Computed values

In-doped ZnTe (F-43m, 5.6×10²⁰ cm⁻³, 3.12% of Zn sites substituted), periodic array of neutral dopants, at the undoped r2SCAN+rVV10 lattice, site symmetry -43m / r2SCAN (remark: not checked against measurements) / average In nearest-neighbor distance 2.895 angstrom / deviation of the indium position from the ideal site 0.00 angstrom / net magnetic moment per dopant 0.91 μ_B / average distance from the original host atom to its nearest neighbors before substitution 2.633 angstrom